Calculated properties

Compound & Symmetry & Method & Remark & Result \\
\hline
trigonal Na$_3$BrCl$_2$ (21$\bar{3}$2) & P$\bar{3}$m1 & r²SCAN & - & surface energy per unit area 0.29 J/m2 \\
LaCu3Si2 & C2/m & RPBE & −1.79 eV on another face & S adsorption energy (RPBE) -2.12 eV \\